Q: What does r²SCAN give for rhombohedral Tl2CdO2 [R-3m, no. 166]?
A: The density is 9.57 g/cm³, the energy above competing phases is 10 meV/atom and the cohesive energy is 3.07 eV/atom.

Task: estimate the r²SCAN+U result for LiCuO2 [C2/m].
Answer: volume 9.3 Å³/atom

Task: estimate the r²SCAN result for monoclinic BeB6C [C2/m, no. 12].
Answer: formation energy -0.19 eV/atom

Q: What does r²SCAN give for cubic K2Ge2O3 [I213, no. 199]?
A: The magnetic moment is 0.00 μB/atom.

Task: estimate the r²SCAN result for the (010) facet of orthorhombic MoAlSi [Fdd2, no. 43].
Answer: adsorption energy of CO by r2SCAN -2.13 eV

Q: What does r²SCAN give for orthorhombic Cr5Si [Cmmm, no. 65]?
A: The largest atomic moment is 2.23 μB, the magnetisation is 0.00 T, the size of the spin polarisation at Fermi level is 0.00 % and the lead of parallel spins over the best other order is -115 meV per magnetic atom.

Task: estimate the HSE06 result for rhombohedral Cs3Ga13As10 [R-3, no. 148].
Answer: calculated band gap 0.81 eV

Task: estimate the r²SCAN+rVV10 result for orthorhombic Sc3As2S [Immm, no. 71].
Answer: shear modulus 68 GPa and Young's modulus 166 GPa